formula & functional & result \\
\hline
Ga$_{2}$O$_{3}$(100) (C2/m)/CuAlO$_{2}$(01-12) (R-3m) heterointerface & r2SCAN+rVV10 with HSE06 band edges & ΔE$_{v}$ (Ga$_{2}$O$_{3}$ relative to CuAlO$_{2}$) -3.04 eV; ΔE$_{c}$ (Ga$_{2}$O$_{3}$ relative to CuAlO$_{2}$) -2.36 eV \\
I4/mmm La2O2Te(101) on P42/mnm SnO2(110) & r2SCAN+rVV10 with HSE06 band edges & ΔE$_{v}$ (La$_{2}$O$_{2}$Te relative to SnO$_{2}$) 3.49 eV; ΔE$_{c}$ (La$_{2}$O$_{2}$Te relative to SnO$_{2}$) 3.26 eV \\